Formula & Symmetry & Case & experimental value & Method & Remark & Result \\
\hline
Ag2ZnSiO4 & Pc & Pb substituting for Si, 1 in 4 & - & DD-PBE0 & doubtful & calculated widest gap near the Fermi level 1.857 eV \\
Cd$_{3}$S$_{2}$Se & Fdd2 & - & - & TASK & - & calculated widest gap near the Fermi level 2.360 eV; calculated gap between filled and empty levels 2.360 eV \\
Cd5S3Se2 & C2 & neutral Se-on-S antisite (site 2 of 2), 30-atom cell & - & GW (G0W0@r2SCAN) & - & calculated widest gap near the Fermi level 1.510 eV; calculated gap between filled and empty levels 1.510 eV \\
B4P3Sb & Amm2 & neutral F interstitial, 64-atom cell & - & HLE17 & - & calculated widest gap near the Fermi level 0.538 eV; calculated gap between filled and empty levels 0.000 eV \\
Ga$_{4}$Al$_{2}$PAs$_{5}$ & Pm & - & - & DD-PBE0 & - & calculated widest gap near the Fermi level 1.631 eV; calculated gap between filled and empty levels 1.631 eV \\
brownmillerite Ca$_{2}$Al$_{2}$O$_{5}$ & - & - & - & HSE06 & - & calculated widest gap near the Fermi level 5.309 eV; calculated gap between filled and empty levels 5.309 eV \\
RbKMg$_{2}$Bi$_{2}$ & P4mm & - & - & RS-DDH & - & calculated widest gap near the Fermi level 0.967 eV; calculated gap between filled and empty levels 0.967 eV \\
CaLa$_{2}$ZrO$_{6}$ & P2$_{1}$/c & - & - & r²SCAN & - & calculated widest gap near the Fermi level 4.777 eV; calculated gap between filled and empty levels 4.777 eV \\
K$_{2}$SiAs$_{2}$ & Ibam & - & - & DD-RSH-CAM & - & calculated widest gap near the Fermi level 2.115 eV; calculated gap between filled and empty levels 2.115 eV \\
Mg$_{3}$Cd$_{4}$S$_{6}$Se & Cm & Au at the Cd position (site 1 of 4), 1 in 8 & - & HSE06 & - & calculated widest gap near the Fermi level 1.492 eV; calculated gap between filled and empty levels 0.625 eV; net spin moment of the cell 1 μB; largest spin moment on one atom 0.309 μB \\
K$_{2}$Ca$_{2}$SbBi & P4mm & - & - & LDA & - & calculated widest gap near the Fermi level 1.093 eV; calculated gap between filled and empty levels 1.093 eV \\
In$_{2}$Ga$_{2}$P$_{3}$As & Pm & - & - & HSE06 & - & calculated widest gap near the Fermi level 1.263 eV; calculated gap between filled and empty levels 1.263 eV \\
MnPdO$_{4}$ & P2$_{1}$/c & - & - & HSE06 & - & calculated widest gap near the Fermi level 1.324 eV; calculated gap between filled and empty levels 1.324 eV; largest spin moment on one atom 2.660 μB \\
Cd$_{2}$HgSe$_{3}$ & R3 & Mg at the Cd position (site 2 of 2), 1 in 8 & - & DD-PBE0+SOC & - & calculated widest gap near the Fermi level 0.769 eV; calculated gap between filled and empty levels 0.769 eV \\
hexagonal BaTiO$_{3}$ & P6$_{3}$/mmc & Cr at the Ti position (site 1 of 2), 1 in 6 & undoped BaTiO3 (perovskite, P4mm): band gap 3.3 eV (approximate) & WC & - & calculated widest gap near the Fermi level 0.853 eV; calculated gap between filled and empty levels 0.000 eV \\
InGa5Te4S2 & Cm & I substituting for Te (site 3 of 4), 12.5% I & - & rVV10 & - & calculated widest gap near the Fermi level 0.442 eV; calculated gap between filled and empty levels 0.000 eV \\